Formula & Case & Functional & Remark & Result \\
\hline
reaction Mo(CH3C(CH2)(CH3)N)((CH3)3CN)(N(CH3)2)2* → Mo((CH3)3CN)(N(CH3)2)2* + CH3C(CH2)(CH3)N* on Si-terminated hexagonal MoSi2(10-11) & - & rev-vdW-DF2 & the saddle has no imaginary mode on a rigid slab; the barrier may be too low, as DFT didn't follow the whole path & Mo-N distance in the transition state (breaking bond) 3.88 Å; net Bader charge on the adsorbate in the transition state -1.77 e; zero-point correction to the forward barrier -0.05 eV \\
amorphous InGaZnO4 (cooled at 270 K/ps) & Zn atom (with a share of the trapped electrons; neighbours O at 1.97, 2.13 and 2.17 Å; nearest metal In at 2.63 Å; 1.83 Å from the defect) at an O vacancy holding one H (charge -1; as H on metal; the missing O was bonded to 2 In, 1 Ga and 1 Zn; nearest metals Zn at 1.8 Å, In at 1.8 Å, Ga at 1.9 Å, In at 2.7 Å and Ga at 3.3 Å) & DFT-r2SCAN & a learned potential made the glass; it may ionize in a larger cell; metals trap two of the electrons, and in HSE06 such forms are almost never as stable as charge +1; includes a lasting rearrangement of the glass & gain of s electrons in the atom's sphere (relative to the same atom without the defect) 0.07 \\